| compound | system | theory | remark | calculated E_g (undoped host) [eV] |
|---|---|---|---|---|
| GaAlAs2 (P-4m2) with a substitutional O concentration of 3.4×10²⁰/cm³ (1.56% of As lattice sites) | ordered alloy, periodic array of neutral dopants, at the undoped r2SCAN lattice, site symmetry mm2, no spin-orbit coupling | DFT (r2SCAN) | not checked against measurements | 1.448 |
| F-43m ZnTe host with antimony incorporated at 3.12% of the tellurium lattice positions (5.6×10²⁰ cm⁻³) | periodic array of neutral dopants, at the undoped r2SCAN+rVV10 lattice, no spin-orbit coupling | DFT (r2SCAN) | not checked against measurements | 1.862 |